DFT results

Within rev-vdW-DF2, MnPtSe₂S₂ (space group P2/m) (remark: not the ground state; doubtful: the cell and its end members may not have kept one structure) is found to have an energy of mixing from MnPtSe4 and MnPtS4 in the P2/m structure of 4.960 meV/atom.